{"compound": "one Sb adatom at the A step of Cu(111), the step with a square microfacet", "method": "r2SCAN+rVV10", "remark": "this method missed its lab check on barriers", "upper-terrace diffusion barrier (hopping) [eV]": 0.052, "migration barrier along the step bottom, by hopping [eV]": 0.343, "energy barrier for an adatom at the upper step edge to hop down to the lower terrace [eV]": 0.667, "saddle-point energy for hopping down the step relative to the terrace-diffusion saddle point [eV]": 0.515, "descent saddle-point energy for the exchange mechanism, relative to the upper-edge adsorption site [eV]": 0.140, "Ehrlich–Schwoebel barrier for exchange (step-descent saddle energy minus terrace saddle energy) [eV]": -0.013}